First-principles data

Task: estimate the r²SCAN+rVV10 result for an inhibitor layer of acetic acid (bound by AcOH → C2H3O2* + ½ H2) on clean TiN(100) surface (grafting density 0.6 molecules/nm², 1.78 nm² simulation cell).
Answer: mean d(O-Ti) of the bonds to the surface 2.09 Å, mean charge of a molecule's largest adsorbed fragment from Bader analysis -0.75 e and difference in cell dipole moment, inhibited minus uninhibited surface (positive if its positive end points outward) -0.04 e Å